DFT results

In3GaP4O16 (C2) was studied in DFT-r2SCAN, where its calculated band gap equals 3.28 eV.
Ga5AlP4Sb2 (P3m1) was studied in r²SCAN0, where its calculated band gap equals 1.20 eV.
Within DFT-PBEsol, Hf4CN (I-4m2) (on the lattice of Ti4CN) is found to have a calculated band gap of 0.00 eV.
Within r²SCANh, C12H14N4O2 (P21/c) (at 1.5 GPa) is found to have a calculated band gap of 4.00 eV.
Ti3Co5 (Cmmm) (under uniaxial strain of +1% in the [001] direction, other dimensions fixed) was studied in BEEF-vdW, where its calculated band gap equals 0.00 eV.
SbVO4 (I4_1/a) was studied in DFT-r2SCAN, where its calculated band gap equals 1.27 eV.
SrSb4O6Br2 (I4/mmm) (+0.75% (001) biaxial strain) was studied in HISS+SOC, where its calculated band gap equals 1.42 eV.
Within DFT-HSE06, CsCrP2S7 (C2) is found to have a calculated band gap of 2.92 eV.
C4H5IN2O (P-1) (-1.5% (010) biaxial strain) was studied in N12, where its calculated band gap equals 3.41 eV.
Within PBEsol+DMFT, Mn2IrCo3Ga2 (P-4m2) is found to have a calculated band gap of 0.00 eV.
Zr8W (I4/mmm) (+1% biaxial strain in the (001) plane) was studied in HSE12, where its calculated band gap equals 0.00 eV.
Within HISS, HfPt2Se5Te (P3m1) (on the lattice of VPt2Se5Te) is found to have a calculated band gap of 0.00 eV.